| compound | space group | system | method | remark | result |
|---|---|---|---|---|---|
| half-Heusler ScNiBi | F-43m | Pb substituting for Bi, 1 in 8 | r2SCAN | - | calculated widest gap near the Fermi level 0.245 eV; calculated gap between filled and empty levels 0.000 eV |
| Ti$_{2}$PdCu$_{2}$Zn$_{2}$ | R$\bar{3}$m, No. 166 | - | PBEsol+SOC | - | density of states within about 0.2 eV of the Fermi level 0.476 states/eV per atom; largest spin moment on one atom 0.437 μB; largest orbital moment on one atom, in size 0.001 μB |
| scheelite-type LuVO$_{4}$ | - | gadolinium replacing vanadium, 1 out of 4 | PBEsol | - | lattice constant a 5.100 Å; lattice constant c 10.88 Å; mean distance from the doped site to its 4 nearest neighbours 2.140 Å; change in volume per atom 5.439 % |
| ZrTe$_{3}$ | P2$_{1}$/m, No. 11 | free-standing 2D crystal, 1L | MACE-MPA-0 (machine-learned potential) | doubtful: it includes the strain energy of another functional's geometry | formation energy -0.7 eV/atom |
| Sc$_{4}$HfRu | P4/mmm, No. 123 | tungsten replacing scandium (13-fold site), 1 out of 16 | PBEsol | - | density of states within about 0.4 eV of the Fermi level 1.104 states/eV per atom |
| Ac$_{4}$CoCl$_{5}$(100) slab | Immm, No. 71 | 8.0 Å thick | PBEsol | - | work function 2.8 eV |
| ordered In$_{0.6}$Ga$_{0.4}$As$_{0.4}$Sb$_{0.6}$(11$\bar{2}$0) slab | R3m, No. 160 | 6.6 Å thick | HISS | - | calculated smallest direct gap 1.160 eV |
| Cs$_{2}$CaCl$_{2}$I$_{2}$(100) slab | I4/mmm, No. 139 | 10.8 Å thick | r2SCAN+D4 | - | electron affinity 1.1 eV |
| FrRbMnF6 | F-43m | - | HSE06 | - | calculated band gap 5.6 eV |
| In$_{2}$Bi$_{2}$Se$_{5}$ | P$\bar{3}$m1, No. 164 | neutral indium-on-selenium antisite (next to 3 Bi and 3 In), 36-atom supercell, elemental reference states | HSE06+D3(BJ) | doubtful: it includes the strain energy of another functional's geometry | formation energy 1.7 eV |
| Zr2NiCu | P21/m | (010) surface, 8.3 Å film | BLYP | - | work function 3.1 eV |
| HfS6SnTi | - | point defect V_{S}^{×} (site 1 of 2) in a sheet, 36-atom cell | HISS+SOC | - | calculated widest gap near the Fermi level 1.334 eV; calculated gap between filled and empty levels 1.334 eV |